[r²SCAN+D3(BJ)] hexagonal Ni3GaTe2 (No. 194): density of states within about 0.4 eV of the Fermi level = 0.575 states/eV per atom
[hybrid DFT (HSE06)] tetragonal Y2Ni4GeSb3 (No. 115), bismuth atom occupying an antimony lattice site (Bi_Sb) (4-fold site), sublattice concentration 1/12: density of states within about 0.4 eV of the Fermi level = 0.357 states/eV per atom
[SOGGA] L12 TiPd3: density of states within about 0.4 eV of the Fermi level = 0.898 states/eV per atom
[MS-PBEl] Zr4ZnGa (P4/mcc): density of states within about 0.4 eV of the Fermi level = 1.178 states/eV per atom
[r²SCAN+SOC] orthorhombic IrCuZn6 (No. 25): density of states within about 0.4 eV of the Fermi level = 0.284 states/eV per atom
[rMS-RPBEl] hexagonal MgPd3Au3 (No. 176), copper atom occupying a palladium lattice site (Cu_Pd), sublattice concentration 1/12: density of states within about 0.4 eV of the Fermi level = 0.353 states/eV per atom
[r²SCAN+SOC] V5S4 (I4/m), Li substituting for V (7-fold site), 1 in 15 (remark: doubtful: the average over energy may be far from the value at the Fermi level itself, and can even change the other way): density of states within about 0.4 eV of the Fermi level = 0.556 states/eV per atom
[MS-PBEl] orthorhombic Ta5Si3 (No. 69): density of states within about 0.4 eV of the Fermi level = 0.354 states/eV per atom
[DFT (PBEsol)] L10 VIr (P4/mmm): density of states within about 0.4 eV of the Fermi level = 1.058 states/eV per atom
[DFT (PBEsol)] orthorhombic TiTaW4 (No. 65), hafnium atom occupying a titanium lattice site (Hf_Ti), sublattice concentration 1/6: density of states within about 0.4 eV of the Fermi level = 0.686 states/eV per atom
[r²SCAN+rVV10] trigonal Ni3Cu2Al (No. 147): density of states within about 0.4 eV of the Fermi level = 0.802 states/eV per atom
[AM05] orthorhombic AuSbTe2 (No. 65): density of states within about 0.4 eV of the Fermi level = 0.484 states/eV per atom